At the LDA level, Sr2ZrPdO6 (space group Fm-3m) (remark: doubtful) shows a mean electron effective mass of 0.39 electron masses.